Simulation summary

Calculations on a Cr-on-Al substitution (Cr_Al) in alpha-aluminum oxide (#167) (charge 0, spin 3/2, about C3 symmetry, nucleus: Al with 6 O at 1.85 to 1.97 Å, 3.49 Å from the atom with the most spin, mean of 3 alike) with HSE06 hybrid DFT (remark: the isotropic part lacks core polarization) yield a principal ²⁷Al hyperfine value (smallest in size) of 0.98 MHz, a principal ²⁷Al hyperfine value (middle in size) of 1.03 MHz and a principal ²⁷Al hyperfine value (largest in size) of 2.66 MHz.